First-principles data

According to HSE06, Si in an interstitial position in InP (each chemical potential set to the energy per atom of the pure element) (remark: a lower state may be missing; the guest may have taken a host atom's site; not checked against measurements) has a formation energy with Fermi level at valence band top (charge +4) of 1.49 eV and a formation energy with Fermi level at valence band top (charge 0) of 4.10 eV.
At the r2SCAN with HSE06 band edges level, a Ru atom occupying a Hf lattice site in baddeleyite-type HfO2 (dopant-favourable growth limit, (Δμ_Ru, Δμ_Hf) = (0, -7.82) eV with respect to the elements) (remark: not converged with the cell's size; not checked against measurements) shows a formation energy with Fermi level at valence band top (charge +3) of -1.37 eV.
At the r2SCAN with HSE06 band edges level, a Ba atom occupying a Zr lattice site in polar orthorhombic ZrO2 (dopant-favourable growth limit, (Δμ_Ba, Δμ_Zr) = (-5.69, -8.99) eV with respect to the elements) (remark: not converged with the cell's size; not checked against measurements) shows a formation energy with Fermi level at valence band top (charge +4) of 1.71 eV, a formation energy with Fermi level at valence band top (charge +3) of 3.12 eV, a formation energy with Fermi level at valence band top (charge +1) of 4.07 eV, a formation energy with Fermi level at valence band top (charge -2) of 8.02 eV and a formation energy with Fermi level in mid gap of 2.52 eV.
According to r2SCAN with HSE06 band edges + a hydrogenic model with r2SCAN's band mass, a Na atom occupying a Pb lattice site in tetragonal PbTiO3 (dopant-favourable growth limit, (Δμ_Na, Δμ_Pb) = (-2.38, -1.43) eV with respect to the elements) (remark: not checked against measurements) has a formation energy with Fermi level at valence band top (charge 0) of 1.31 eV.
According to r2SCAN with HSE06 band edges, Br on N's site in beta-Si3N4 in P63/m (on the 2c site with 3 Si neighbours at a mean 1.73 Å, in the growth that favours it most, with chemical potentials relative to the elements of -1.15 eV for Br and -2.23 eV for N) (remark: not converged with the cell's size; not checked against measurements) has a formation energy with Fermi level at valence band top (charge +2) of 1.13 eV, a formation energy with Fermi level at valence band top (charge +1) of 3.52 eV, a formation energy with Fermi level at valence band top (charge 0) of 6.68 eV and a formation energy with Fermi level in mid gap of 6.40 eV.
At the r2SCAN with HSE06 band edges level, P at a substitutional site in Ge (dopant-favourable growth limit, (Δμ_P, Δμ_Ge) = (-0.05, 0) eV with respect to the elements) (remark: an unsure finite-size correction; not checked against measurements) shows a formation energy with Fermi level at valence band top (charge +1) of 0.14 eV, a formation energy with Fermi level at valence band top (charge -1) of 2.15 eV and a formation energy with Fermi level in mid gap of 0.52 eV.
At the r2SCAN+rVV10 with HSE06 band edges level, a B atom occupying a Zn lattice site in ZnTe (dopant-favourable growth limit, (Δμ_B, Δμ_Zn) = (0, -1.07) eV with respect to the elements) (remark: not checked against measurements) shows a formation energy with Fermi level at valence band top (charge +1) of 0.90 eV, a formation energy with Fermi level at valence band top (charge -1) of 4.31 eV, a formation energy with Fermi level at valence band top (charge -2) of 6.75 eV, a formation energy with Fermi level at valence band top (charge -3) of 9.35 eV and a formation energy with Fermi level in mid gap of 2.07 eV.
According to r2SCAN+rVV10 with HSE06 band edges, a Ta atom occupying a Ge lattice site in cristobalite-like GeSe2 in No. 122 (dopant-favourable growth limit, (Δμ_Ta, Δμ_Ge) = (-1.97, -0.06) eV with respect to the elements) (remark: not checked against measurements) has a formation energy with Fermi level at valence band top (charge +1) of 0.45 eV, a formation energy with Fermi level at valence band top (charge 0) of 1.54 eV, a formation energy with Fermi level at valence band top (charge -1) of 3.13 eV, a formation energy with Fermi level at valence band top (charge -2) of 4.95 eV, a formation energy with Fermi level at valence band top (charge -3) of 7.49 eV and a formation energy with Fermi level in mid gap of 1.54 eV.